Crystal & Symmetry & System & Method & Result \\
\hline
La$_{2}$MnGe$_{4}$ & Amm2, orthorhombic & - & r²SCAN & ρ$_{calc}$ 6.45 g cm⁻³; formation energy with respect to competing phases 48 meV/atom; E$_{coh}$ 4.48 eV/atom; DOS at E$_{F}$ 0.37 per eV per atom \\
Sc$_{2}$VO$_{5}$ & P1, triclinic & - & HSE & formation energy per atom -3.31 eV/atom \\
Er$_{3}$GaS$_{6}$ & Cmc2$_{1}$, orthorhombic & - & AMSET (on r2SCAN's bands) & electron mobility μ$_{n}$ in the solar cell 18.6 cm²/(V s); hole mobility μ$_{p}$ in the solar cell 30.9 cm²/(V s) \\
Sr$_{5}$Pt$_{4}$ & Pnma, orthorhombic & - & r²SCAN & magnetic moment per atom 0.00 μB/atom \\
ZrTaN & P4/nmm, tetragonal & - & GGA-PBEsol & ω$_{log}$ 21.6 meV; London penetration depth λ$_{L}$ in the clean limit 45 nm; intrinsic coherence length ξ$_{0}$ 538 nm; Fermi-surface variation of the superconducting energy gap Δ 181 %; λ$_{ep}$⟨(ħω)²⟩ 505 meV² \\
Hf2Zr3In3 & P63/mcm & - & r²SCAN & mean atomic volume 22.7 Å³/atom \\
Bi2SiO5 & Cmc21 & - & r²SCAN & ρ$_{calc}$ 7.82 g cm⁻³; formation energy with respect to competing phases 11 meV/atom; E$_{coh}$ 4.91 eV/atom \\
alpha-beryllium sulfate & - & (100) facet & r²SCAN & surface energy per unit area 0.56 J m⁻² \\